{"formula": "MoCl4(ads) on C2H5-precovered Mo(110) with a C2H5 areal density of 3.6 × 10^14 cm⁻²", "case": "in-plane cell area 1.12 nm²", "xc": "rev-vdW-DF2", "remark": "it may split as it lands", "ΔWF on adsorption [eV]": 0.50}